## LaLu3N2Se2F2 (#8), (010) plane strained biaxially by -1%
r2SCAN results
remark: without LO-TO splitting
highest Γ-point phonon frequency: 599 cm⁻¹

## Rh4S3OCl4 (P3m1)
GW (G0W0 from r2SCAN) results
theoretical direct gap E_g,dir: 1.905 eV

## Ir2PdSi2 (#127)
LDA results
atomic volume: 13.5 A^3/atom

## SrScF5 (P-1)
PET-MAD-S 1.6 (machine-learned potential) results
frequency of the lowest Γ-point optical mode (negative values denote imaginary frequencies): -133.8 cm⁻¹

## Ba2Ta2O7 (#74), +1.2% shear deformation between [001] and [010]
DD-r2SCANH results
theoretical energy band gap: 5.24 eV

## ScGa2AlN4 (#156), (0001) plane strained biaxially by -1.5%
PBEsol results
theoretical direct gap E_g,dir: 2.569 eV

## HfNbRuCu (#47)
WC results
density of states within about 0.2 eV of the Fermi energy: 0.619 states/eV per atom
mean magnitude of the group velocity on the Fermi surface: 4.515 10⁵ m/s
isotropically averaged Drude plasma energy: 4.959 eV
(ρλ)_avg over directions: 10.55 10⁻¹⁶ Ω m²

## MgV2S6 (#12)
r2SCAN results
shortest bond length from S to its first coordination sphere: 2.066 Å
first-shell S bond distance (max.): 2.739 Å

## Hf2SSe2Te (P3m1)
rVV10 results
remark: without LO-TO splitting
highest Γ-point phonon frequency: 281 cm⁻¹

## CaZn2O3 (#157)
SOGGA results
heat of formation: -1.85 eV per atom

## ScNbGe (P4/nmm)
PBEsol+DMFT results
largest persistent d-electron local moment in the paramagnet: 0.096 Bohr magnetons
maximum instantaneous local moment of a d shell: 1.723 Bohr magnetons
effective mass enhancement: 1.040

## HfSc3In4 (#139)
SevenNet-l3i5 (machine-learned potential) results
K_0: 76 GPa

## Ni2Cd3 (#164)
MS-B86bl results
density of states within about 0.2 eV of the Fermi energy: 0.587 states/eV per atom

## Pb4SeTe3 (Cmmm)
HLE17 results
theoretical energy band gap: 1.18 eV

## ordered GaP0.2As0.8 (#119)
PET-OMAD-S (machine-learned potential) results
atomic volume: 22.2 A^3/atom

## In4N3As (Pm)
r2SCAN+SOC results
density of states within about 0.2 eV of the Fermi energy: 0.084 states/eV per atom

## ordered CdS0.2Se0.8 (#119)
r2SCAN results
cell parameter a: 4.307 Å
length of lattice vector c: 30.32 Å
ρ: 5.373 g/cm3
mean NN distance: 2.625 Å

## Eu2AgMg (#38)
SevenNet-l3i5 (machine-learned potential) results
remark: doubtful: it relaxed to a cell whose proportions differ from the given one's by over 8%; without LO-TO splitting
highest Γ-point phonon frequency: 183 cm⁻¹

## Sn3S2Se2Te2 (P3m1)
vdW-DF3-opt1 results
heat of formation: -0.27 eV per atom

## FeZn2 (#63)
rMS-RPBEl results
density of states within about 0.2 eV of the Fermi energy: 0.324 states/eV per atom
near-E_F spin polarization: -17.70 %
largest local magnetic moment (spin contribution): 2.537 Bohr magnetons

## HfTi2GeC4 (#156)
PBEsol results
heat of formation: -0.03 eV per atom

## PdNi2AgCu2 (#65)
HSE03 results
remark: doubtful
atomic volume: 16.1 A^3/atom

## Mg3Zn3S2Te4 (#1)
HSE06 results
maximum zone-centre phonon frequency ω_max of the modelled cell: 347.8 cm⁻¹
energy relative to the composition-weighted average of Zn3STe2 and Mg3STe2 in their Imm2 forms: 29.87 meV per atom

## LiAlSi (F-43m)
LDA results
Poisson's ratio from the Hill-averaged bulk and shear moduli: 0.180
polycrystalline longitudinal elastic wave velocity v_l: 8.323 km/s
polycrystalline transverse sound velocity: 5.199 km/s
Debye characteristic temperature from elastic data: 668.5 K